Calculated properties

SrHf8C2N8 (P2/m)
functional: r2SCAN
net magnetic moment: 0.0 μB per atom